Simulation summary

Task: estimate the harmonic transition-state theory on RPBE//rev-vdW-DF2 result for (CH3)2NNH2(ads) → N(CH3)2(ads) + NH2(ads) on Cp-precovered Rh(111) (1.9 (Cp) per nm²) (supercell area of 1.57 nm²) (remark: may be too fast, as any rise to the separated fragments isn't counted; the reactant is unbound in this method, so this means little).
Answer: log10(kf/s⁻¹) at 200 °C 9.1, log10(kf/s⁻¹) at 300 °C 9.7 and log10(kf/s⁻¹) at 400 °C 10.2

Q: What does rev-vdW-DF2 give for N2H4* → NH2NH* + H* on Mo(110) precovered with 4.5 N(CH3)2/nm² (supercell area of 1.12 nm²) (remark: this method missed its lab check on clean surfaces' barriers; the layer rearranges into a higher form than its reference, and a lower one may exist; any barrier to entering the layer is left out)?
A: The apparent activation barrier, referenced to the gas-phase reactant is -0.25 eV.

Task: estimate the ωB97M-V/SMD//B3LYP-D4 with no outer waters result for the aqueous conversion of [BaBr(H2O)7]⁺ (distorted dodecahedral, singlet) to [BaBr(H2O)6]⁺ (pentagonal bipyramidal, singlet) (H₂O(l) used to balance the equation) (remark: not checked against measurements).
Answer: standard ΔG at 25 °C 6.8 kJ mol⁻¹

Task: estimate the r2SCAN+rVV10 result for the reaction O-Al(iBu)2* + H → O-Al(iBu)* + isobutane (ligand's removal by a hydrogen atom; following O-H* + Al(iBu)3 → O-Al(iBu)2* + isobutane; the grafted Al is bonded to one O and one OH of the surface) on α-cristobalite SiO2(101) with 4.9 single silanols per nm² (1.63 nm² cell) (remark: no other adsorption site was searched).
Answer: zero-point energy correction to the adsorption energy before reaction 0.01 eV

Task: estimate the optB88-vdW on rev-vdW-DF2 geometries result for an ordered monolayer of the phosphonic acid C12H27O3P (R-PO(OH)2 → RPO3H* + ½ H2, R = dodecyl) on bare θ-TaN(0001), ending in Ta (remark: this kind of calculation missed its lab check; at one density or more, a head's P has sunk onto the metal, so it's no plain phosphonate; at one density or more, a packing with broken molecules is lower, so the layer may not last; at one density or more, a proton has passed between the heads, so the equation gives their average form; at one density or more, a packing that reacted further is lower, so the layer may not last).
Answer: packing density with the lowest energy per molecule among 3.36, 3.84 and 4.48 3.84 molecules/nm²

Q: What does ωB97M-V//ωB97X-D3(BJ) give for the gas-phase dissociation S(OEt)2 → S(OEt) + OEt (remark: not checked against measurements; a structure keeps a stray imaginary mode)?
A: The 0 K bond dissociation energy is 2.68 eV.

Task: estimate the HSE06 ΔSCF on r2SCAN+rVV10 geometries result for a C atom (bonded to H, C and 2 Co) of intact adsorbed dicobalt hexacarbonyl tert-butylacetylene on OH-terminated m-HfO2(-111) (terminal OH: 2.3 nm⁻², bridging OH: 2.3 nm⁻²) (surface concentration Γ = 0.76 nm⁻²) (remark: not checked against measurements; less sure, as electrons probably drifted into a level that the hole pulls down).
Answer: core-level C 1s binding-energy shift (relative to C bonded to H, C and 2 Co in gaseous CCTBA) -0.20 eV

Q: What does HSE06 on r2SCAN geometries give for an O atom (bonded to 1 Ga and 2 Zn; 2.55 Å from the defect) at interstitial H (charge -1; as H on metal; nearest metals Zn at 1.8 Å, Ga at 1.8 Å, Zn at 2.2 Å, Zn at 2.5 Å and Zn at 2.7 Å) in amorphous In-Ga-Zn oxide (In:Ga:Zn = 1:1:4) (remark: such values missed their lab check; a learned potential made the glass; usually not the lowest form at this charge)?
A: The ¹⁷O NMR quadrupolar coupling parameter C_Q is -3.61 MHz.

Q: What does r²SCAN give for Os migration by the vacancy mechanism in CoSi2 (space group Fm-3m) (on Co's site, paired with a vacancy of Co)?
A: The QTAIM charge of Os in the ground-state configuration is -1.97 e, the magnetic moment of the osmium atom in the minimum-energy configuration is 0 μ_B, the relaxation volume in the lowest-energy state is 2.4 Å^3 and the shortest Os-Si distance in the lowest-energy state is 2.34 Å.

Task: estimate the r2SCAN+rVV10//rev-vdW-DF2 result for the reaction Ir(C2H4)2(acac)* → Ir(C2H4)(acac)* + C2H4* on Ir(211) precovered with 2.2 Si per nm² (1.82 nm² cell, acac: acetylacetonate) (remark: the same calculation in rev-vdW-DF2 missed its lab check on clean surfaces' barriers; only an estimate, as no saddle converged).
Answer: apparent activation barrier, referenced to the gas-phase reactant -3.66 eV

Q: What does GGA-PBEsol give for Ca and Nb co-doped wurtzite GaN (25% and 12.5% of cation sites, respectively) (no applied stress, one quasirandom Ga30Ca12Nb6N48 supercell, single-domain homogeneous reversal by way of the h-BN-type structure) (remark: the same calculation in r2SCAN+rVV10 missed its lab check; real films switch at far lower fields)?
A: The forward-switching intrinsic Ec, from the steepest gradient of the energy–polarization path is 19.4 MV/cm and the backward intrinsic coercive field (maximum-slope estimate from the switching path) is 19.9 MV/cm.

Task: estimate the PBEsol on HSE06 geometries result for a complex of N substituting for O and Zn substituting for Ga in β-Ga2O3 (space group C2/m) (charge +2, spin 1, on the Ga site with 4 O at a mean 1.84 Å and the O site with 3 Ga at a mean 1.91 Å, about C1 symmetry, nucleus: Ga with 5 O at 1.89 to 2.04 Å, 2.44 Å from the atom with the most spin) (remark: the ground state is unsure).
Answer: ⁶⁹Ga quadrupolar coupling constant CQ 21.6 MHz and spin density integrated over the atom's Voronoi cell 0.023 electrons

Q: What does r²SCAN give for an In atom (with a share of the trapped electrons; neighbours O at 2.13, 2.19, 2.21 and 2.24 Å; nearest metal In at 2.80 Å; 3.03 Å from the defect) at interstitial H (charge -1; as a hydroxyl; nearest metals Zn at 2.3 Å, In at 2.4 Å, In at 2.5 Å, In at 3.0 Å and In at 3.2 Å) in amorphous In-Ga-Zn oxide (In:Ga:Zn = 3:1:1) (remark: a learned potential made the glass; it may ionize in a larger cell; metals trap two of the electrons, and in HSE06 such forms are almost never as stable as charge +1)?
A: The s-electron gain inside the atomic sphere vs. the same atom with no defect is 0.08.

Q: What does r²SCAN give for Sn at the coincidence boundary between Ru (0001) and WC-prototype TaN (0001) terminated by N (1 solute per 1.01 nm², 16:13 surface unit cell match, twist angle 13.9°, TaN strain 2.2% and 2.2%) (remark: not checked against measurements; an idealized interface, with no sites tried inside the TaN; the fracture surfaces are metastable)?
A: The fracture-surface segregation energy of a solute from a substitutional site in bulk Ru to the TaN fracture surface, negative if bound is -2.10 eV.

Task: estimate the r²SCAN result for Ru (space group Fm-3m) (stretched along [111] with all other stress components relaxed to a constant 4 GPa hydrostatic pressure, stress and strain in excess of their hydrostatic values) (remark: past the first instability in r2SCAN).
Answer: enthalpy change ΔH at a tensile strain of 20% 630.2 meV/atom, enthalpy change ΔH at a tensile strain of 22.5% 738.8 meV/atom and enthalpy change ΔH at a tensile strain of 25% 844.1 meV/atom

Q: What does r²SCAN give for Pt on N's site in V2N (space group P-31m) (the lowest of the inequivalent sites, rich limits set by the pure elements or spontaneous vacancies, ignoring other compounds) (remark: not checked against measurements)?
A: The dissolution energy of Pt from bulk Pt (V-rich) is 3.13 eV and the dissolution energy of Pt from bulk Pt (N-rich) is 6.42 eV.

Q: What does rev-vdW-DF2 give for solid Ga2(C6H15OSi)4H2 (C6H15OSi has SMILES CC(C)(C)[Si](C)(C)[O-]) (molecular crystal, space group Pbcn, 4 formula units per primitive cell, hypothetical packing copied from the Al analogue)?
A: The mass density is 1.224 g/cc, the shortest cell axis length is 10.313 Å, the second-largest lattice constant is 15.901 Å and the length of the longest crystallographic axis is 22.061 Å.

Q: What does r²SCAN give for Cd1 Te1 (space group F-43m) (tensile loading in the [221] direction, uniaxial stress state)?
A: The Cd-Te bond length (most elongated bond of this type) under a tensile strain of 0% is 2.838 Å, the Cd-Te bond length (most elongated bond of this type) under a tensile strain of 1% is 2.846 Å, the Cd-Te bond length (most elongated bond of this type) under a tensile strain of 2.5% is 2.857 Å, the Cd-Te bond length (most elongated bond of this type) under a tensile strain of 5% is 2.883 Å, the Cd-Te bond length (most elongated bond of this type) under a tensile strain of 7.5% is 2.912 Å and the Cd-Te bond length (most elongated bond of this type) under a tensile strain of 10% is 2.945 Å.

Task: estimate the HSE result for Os on Zr's site in monoclinic ZrO2 (space group P21/c) (charge -1, spin 1/2, about C1 symmetry, nucleus: O with 3 Zr at 2.14 to 2.28 Å and 1 Os at 2.16 Å, 2.16 Å from the atom with the most spin).
Answer: ¹⁷O isotropic hyperfine coupling constant -8.60 MHz, electron–nuclear dipolar coupling constant T for ¹⁷O (A∥ = A_iso + 2T) -3.92 MHz, ¹⁷O nuclear quadrupole coupling e²Qq/h -2.52 MHz, nuclear quadrupole coupling asymmetry η 0.34, spin density integrated over the atom's Voronoi cell 0.022 electrons and s contribution to the site's PAW-sphere spin magnetisation 0.001 electrons

Q: What does r2SCAN-D4//ωB97X-D3(BJ) give for the gas-phase ligand exchange Ru(C2H5)Cp(CO)2 + SiH(CH3)3 → RuHCp(CO)2 + Si(CH2CH3)(CH3)3 (remark: not checked against measurements; part of the path wasn't followed, so the barrier may be higher)?
A: The enthalpy of the singlet transition state relative to the separated reactants at 298 K is 175.5 kJ mol⁻¹.

Task: estimate the LAK on r2SCAN geometries result for Mn-substituted GaAs (F-43m, 3.12% Mn occupancy on the Ga site, 6.9×10²⁰ cm⁻³) (non-SOC calculation, ordered array of charge-neutral dopants, undoped r2SCAN cell parameters, dopant point group -43m) (remark: the same calculation in HSE06 missed its lab check).
Answer: computed band gap change of the undoped host at the same hole concentration in a jellium background 0.000 eV, upward shift of the absorption onset energy (pristine host, same hole density, uniform neutralising background) 0.414 eV, optical mass of the pristine host at the same hole density with compensating jellium 0.427 m_0 and unscreened free-carrier plasma energy of the dopant-free host under p-type jellium doping to the same carrier concentration 1.49 eV

Task: estimate the RPBE on rescaled r2SCAN geometries result for a freestanding 0.66-nm-thick (112)-oriented thin film of Nb1 P1 (space group I41md) (asymmetric slab of 6 atomic layers, ordered F adlayer (3.4 atoms/nm²) on the Nb-terminated top surface) (remark: functionals differ widely on its moments).
Answer: electronic density of states D(EF) per atom of the conducting material 0.759 states/(eV atom)

Task: estimate the r²SCAN result for an O atom (bonded to 2 Ga and 2 Zn; 3.62 Å from the defect) at interstitial H (charge +1; as a hydroxyl; nearest metals Zn at 2.3 Å, Zn at 2.5 Å, Ga at 2.6 Å, Zn at 2.8 Å and Ga at 2.9 Å) in amorphous Ga-Zn-O with Ga:Zn = 1:2 (remark: not checked against measurements; a learned potential made the glass; includes a lasting rearrangement of the glass; without the cell's charged background, about 0.2 eV higher per unit of positive charge; with the core hole its sign may differ).
Answer: initial-state O 1s core-level binding energy shift relative to the O average in the defect-free film -0.05 eV and initial-state ΔBE(O 1s) vs. the same atom without the defect 0.00 eV

Q: What does G0W0@ωB97X-D3(BJ)//ωB97X-D3(BJ) give for gaseous SiH3(NCO) (name: (isocyanato)silane) (remark: not checked against measurements)?
A: The EB of occupied level 6 (numbered from the HOMO, degenerate levels grouped) is 20.8 eV, the EB of occupied level 7 (numbered from the HOMO, degenerate levels grouped) is 29.3 eV and the EB of occupied level 8 (numbered from the HOMO, degenerate levels grouped) is 34.0 eV.